Simulation summary

When Lu<sub>4</sub>Te<sub>5</sub>S [No. 6] is calculated with r²SCAN+D3(BJ) (remark: doubtful: it includes the strain energy of another functional's geometry), the energy of mixing from Lu2Te3 and Lu2S3 in the P21/m structure is 8.674 meV/atom.